Computed values

Within r2SCAN meta-GGA, sodium uranium oxide (Na2U2O7) (space group C2/m) is found to have a bulk modulus K of 71 GPa.
SnSi2O6 (space group C2/c) was studied in r2SCAN meta-GGA, where its bulk modulus K equals 95 GPa.
Within r2SCAN meta-GGA, indium tantalum sulfide (InTaS2) (space group P-6m2) is found to have a bulk modulus K of 58 GPa.
BiMg2MnO6 (space group P1) was studied in r2SCAN+U, where its bulk modulus K equals 151 GPa.